{"formula": "Pd2As", "sg": "P-62m", "xc": "r²SCAN", "enthalpy of formation [eV/atom]": -0.36}
{"formula": "Hf3AlB8", "sg": "P6/mmm", "xc": "r²SCAN", "enthalpy of formation [eV/atom]": -0.77}
{"formula": "ScAl2", "sg": "Cmmm", "xc": "r²SCAN", "enthalpy of formation [eV/atom]": -0.46, "measured": "ScAl2 (Fd-3m): formation enthalpy -141.6 kJ/mol, or -0.4892 eV/atom (reaction calorimetry)"}
{"formula": "ZrCoZn", "sg": "Imma", "xc": "r²SCAN", "enthalpy of formation [eV/atom]": -0.24}
{"formula": "Sb2S3", "sg": "R-3m", "xc": "r2SCAN+D4", "enthalpy of formation [eV/atom]": -0.24, "measured": "Sb2S3 (amorphous, orange): formation enthalpy -36 kcal/mol (298 K)"}
{"formula": "YCu2ScTe4", "sg": "P2/m", "xc": "r2SCAN+rVV10", "enthalpy of formation [eV/atom]": -0.97}
{"formula": "Ta6W3Ru", "sg": "P21/m", "xc": "r²SCAN", "enthalpy of formation [eV/atom]": -0.18}
{"formula": "ZnZr8N4", "sg": "I4/m", "xc": "r2SCAN+rVV10", "enthalpy of formation [eV/atom]": -1.30}